Computed values

* MgLa2MoO6 (space group C2/m): PBEsol+DMFT largest paramagnetic-state d-shell local moment at long times 1.729 Bohr magnetons, maximum instantaneous local moment of a d shell 2.104 Bohr magnetons
* HP-bismuth trioxide, Pd_Bi defect (5-fold site), 6.25% Pd: PBEsol+DMFT largest paramagnetic-state d-shell local moment at long times 0.760 Bohr magnetons, maximum instantaneous local moment of a d shell 1.194 Bohr magnetons
* Co3Si (space group P63/mmc): PBEsol+DMFT largest paramagnetic-state d-shell local moment at long times 0.267 Bohr magnetons, maximum instantaneous local moment of a d shell 1.435 Bohr magnetons
* MnFePdNi (space group P3m1): PBEsol+DMFT largest paramagnetic-state d-shell local moment at long times 0.867 Bohr magnetons, maximum instantaneous local moment of a d shell 2.301 Bohr magnetons
* CaLa3Fe4O12 (space group Pm), neutral v_O defect (site 1 of 8), 40-atom cell: PBEsol+DMFT largest paramagnetic-state d-shell local moment at long times 4.614 Bohr magnetons, maximum instantaneous local moment of a d shell 4.648 Bohr magnetons
* K2Cu3Se4O12 (space group P-1), neutral v_Cu defect (site 1 of 2), 42-atom cell: PBEsol+DMFT largest paramagnetic-state d-shell local moment at long times 0.895 Bohr magnetons, maximum instantaneous local moment of a d shell 0.977 Bohr magnetons
* ScCoPdAl (space group F-43m), neutral Co_Al defect, 32-atom cell: PBEsol+DMFT largest paramagnetic-state d-shell local moment at long times 1.820 Bohr magnetons, maximum instantaneous local moment of a d shell 1.952 Bohr magnetons
* NiAs-type cobalt monoantimonide: PBEsol+DMFT largest paramagnetic-state d-shell local moment at long times 0.144 Bohr magnetons, maximum instantaneous local moment of a d shell 1.354 Bohr magnetons, quasiparticle mass enhancement 1.354
* ScInCrF6 (space group C2), neutral F interstitial, 27-atom cell: PBEsol+DMFT largest paramagnetic-state d-shell local moment at long times 3.933 Bohr magnetons, maximum instantaneous local moment of a d shell 3.961 Bohr magnetons
* Co3Cu (space group R-3m), (11-20) facet, 3.7 Å film: PBEsol+DMFT largest paramagnetic-state d-shell local moment at long times 1.483 Bohr magnetons, maximum instantaneous local moment of a d shell 1.825 Bohr magnetons, quasiparticle mass enhancement 4.043
* SrMoNiP2 (space group I-4m2): PBEsol+DMFT largest paramagnetic-state d-shell local moment at long times 0.153 Bohr magnetons, maximum instantaneous local moment of a d shell 1.739 Bohr magnetons, quasiparticle mass enhancement 1.130
* ZnCdMnNbO6 (space group P1): PBEsol+DMFT largest paramagnetic-state d-shell local moment at long times 3.888 Bohr magnetons, maximum instantaneous local moment of a d shell 3.970 Bohr magnetons
* PbNbO3 (space group Pm-3m), In_Pb defect, 14.3% In: PBEsol+DMFT largest paramagnetic-state d-shell local moment at long times 0.173 Bohr magnetons, maximum instantaneous local moment of a d shell 1.477 Bohr magnetons
* Rb2NaCuF6 (space group Fm-3m), Zn_Cu defect, 1 in 4: PBEsol+DMFT largest paramagnetic-state d-shell local moment at long times 1.772 Bohr magnetons, maximum instantaneous local moment of a d shell 1.824 Bohr magnetons
* NiCo3Ru (space group Cmcm): PBEsol+DMFT largest paramagnetic-state d-shell local moment at long times 0.784 Bohr magnetons, maximum instantaneous local moment of a d shell 1.615 Bohr magnetons, quasiparticle mass enhancement 1.973
* IrRhCoAl3 (space group P4mm), Ag_Ir defect, 1 in 4: PBEsol+DMFT largest paramagnetic-state d-shell local moment at long times 0.364 Bohr magnetons, maximum instantaneous local moment of a d shell 1.362 Bohr magnetons
* Fe2CoGa (space group P4/mmm), Ru substituting for Co, 1 in 8: PBEsol+DMFT largest paramagnetic-state d-shell local moment at long times 1.922 Bohr magnetons, maximum instantaneous local moment of a d shell 2.382 Bohr magnetons
* MnPt2Cu6 (space group C2/m): PBEsol+DMFT (remark: not the ground state) largest paramagnetic-state d-shell local moment at long times 3.707 Bohr magnetons, maximum instantaneous local moment of a d shell 3.833 Bohr magnetons
* ilmenite-type magnesium metagermanate (space group R-3), Co_Mg defect, 1 in 8: PBEsol+DMFT largest paramagnetic-state d-shell local moment at long times 2.875 Bohr magnetons, maximum instantaneous local moment of a d shell 2.898 Bohr magnetons
* TlFeS2 (space group C2/m): PBEsol+DMFT (remark: not the ground state) largest paramagnetic-state d-shell local moment at long times 0.693 Bohr magnetons, maximum instantaneous local moment of a d shell 1.949 Bohr magnetons
* Ba2Ti5O9 (space group P4/mmm): PBEsol+DMFT largest paramagnetic-state d-shell local moment at long times 0.251 Bohr magnetons, maximum instantaneous local moment of a d shell 1.443 Bohr magnetons
* CuZnRhO4 (space group Imma): PBEsol+DMFT largest paramagnetic-state d-shell local moment at long times 0.921 Bohr magnetons, maximum instantaneous local moment of a d shell 1.380 Bohr magnetons
* LiSc2NbO6 (space group R3), Pb_Li defect, 1 in 4: PBEsol+DMFT largest paramagnetic-state d-shell local moment at long times 0.702 Bohr magnetons, maximum instantaneous local moment of a d shell 1.462 Bohr magnetons
* CuSiF6 (space group P-1): PBEsol+DMFT largest paramagnetic-state d-shell local moment at long times 0.972 Bohr magnetons, maximum instantaneous local moment of a d shell 0.986 Bohr magnetons